{"formula": "ordered Hf0.5Zr0.5O2", "sg": "Pc", "case": "nearest-neighbor Ta_Hf–Al_Zr pair, chemically ordered alloy", "xc": "PBE0", "remark": "some electrons of Al_Zr–Ta_Hf(-4) may be the host's own; some electrons of Ta_Hf(-3) may be the host's own", "pair binding energy (energy released on pairing) for (Al_Zr–Ta_Hf)[4-] from Al_Zr[-] + Ta_Hf[3-] [eV]": -0.18}